Ga2PAs [Pmn21] by DFT (PBEsol) → longest Ga–X distance (X = first-shell neighbor) 2.449 Å
AgO4I [I-42m] by SCAN (remark: doubtful: the gap is so narrow that the bands may be inverted) → direction-averaged hole mass m_h (harmonic mean) 1.918 m₀
CdIn4As4Se [R3m] by DFT (r2SCAN) → formation enthalpy -0.46 eV per atom
Sn2SeH2 [C2/m] by rev-vdW-DF2 → conduction-band effective mass 0.29 m₀